Calculated properties

Crystal	Symmetry	Functional	Remark	net magnetization [μ_B/atom]
orthorhombic HAsO₂ (metaarsenous acid)	Pna2₁	r²SCAN+rVV10	-	0.00
monoclinic BaCr₃O₁₄P₄	P2₁/c	r²SCAN+U	-	0.00
rhombohedral N₃Ti₃Zr	R3m	DFT-r2SCAN	the magnetic order is undecided	0.00
wolframite indium tantalate	P2/c	r²SCANh	-	0.00
AuInSe2	R-3m	r²SCAN+rVV10	-	0.00
Ba2CuZn	P63/mmc	vdW-DF3-opt2	-	0.00
tetragonal BiInSr	P4/nmm	r²SCAN+rVV10	-	0.00
TlTeS	P1	HSEsol	-	0.00
Ca2CoTaO6	P21/c	r²SCAN+U	-	0.00
cubic BHf₄N₃	Pm3̄m	DFT-r2SCAN	-	0.00
tetragonal Nb₅Se₂	I4/mmm	rev-vdW-DF2	-	0.00
rhombohedral Nb₃O	R3̄c	DFT-r2SCAN	-	0.00
orthorhombic Au₃K₂	Immm	DFT-r2SCAN	-	0.00
orthorhombic Ba₂F₂S₃Sn	Pnma	DFT-r2SCAN	-	0.00
cubic Al₁₂Re	Im3̄	DFT-r2SCAN	-	0.00
tetragonal O₆Sc₂Sr₃	I4/mmm	DFT-r2SCAN	-	0.00